Rh(CH3C(O)CHC(CH2)O) adsorbed on Si-terminated MnP-type RhSi(011) (axes b < a < c) | RPBE//rev-vdW-DF2 (remark: the same calculation in rev-vdW-DF2 missed its lab check) | E_f (vs. Rh(s), CH4(g), H2O(g), H2(g)): 6.24 eV
F on O's site in amorphous In-Zn oxide (In:Zn = 1:1), at an O site originally bonded to Zn at 1.95 Å, In at 2.07 Å, Zn at 2.08 Å, In at 2.14 Å, Fermi level at the conduction band minimum, against ½F2 and ½O2 | DFT-r2SCAN (remark: a learned potential made the glass; not checked against measurements; one site in one model; in a larger cell the conduction band may take its electrons; the ion has left its site, so it's more like an interstitial near a neutral vacancy) | defect formation energy, q = -1: 1.77 eV
WCp adsorbed on W(110) | optB88-vdW//rev-vdW-DF2 (remark: the same calculation in rev-vdW-DF2 missed its lab check) | formation energy E_f with respect to solid tungsten and gaseous CH4 and H2: 4.80 eV
Al(CH3)2Cl2* on γ-TiAl(110) with Al termination | r²SCAN+rVV10//rev-vdW-DF2 (remark: the same calculation in rev-vdW-DF2 missed its lab check; some starts fell apart, so it may be short-lived; the slab's lower magnetic state isn't used) | E_f (vs. Al(s), CH4(g), HCl(g), H2(g)): -2.50 eV
N_O in amorphous In-Ga-Zn-O (In:Ga:Zn = 1:4:1), in place of an O atom that had three Ga neighbors at 1.85, 1.91 and 2.01 Å, Fermi level at the bottom of the conduction band, with 1/2 N2 and 1/2 O2 as references | DD-PBE0 (remark: a learned potential made the glass; not checked against measurements, and a related check on crystals missed; a single hole may be bound too weakly; one site in one model) | defect formation energy, q = 0: 4.41 eV
molecular O2 trapped interstitially in an amorphous In/Ga/Zn oxide, In:Ga:Zn = 3:1:1, next to a void, where at charge 0 it settles as triplet-state O2, both O atoms lacking metal bonds, Fermi level at the bottom of the conduction band, O2 gas as the reference state | HSE06 (relaxed in HSE06) (remark: a learned potential made the glass; not checked against measurements, and a related check on crystals missed; without dispersion; one site in one model) | defect formation energy, q = 0: 1.21 eV
Al(CH3)2Cp adsorbed on Al/Sc-terminated Al3Sc(111) | optB88-vdW//rev-vdW-DF2 (remark: the same calculation in rev-vdW-DF2 missed its lab check) | formation energy (against Al(CH3)2Cp(g)): -1.41 eV | formation energy E_f with respect to solid aluminum and gaseous CH4 and H2: 5.43 eV
atomic N on Rh(111) | RPBE//rev-vdW-DF2 (remark: the same calculation in rev-vdW-DF2 missed its lab check) | formation energy ΔEf with respect to gaseous NH3 and H2: 0.77 eV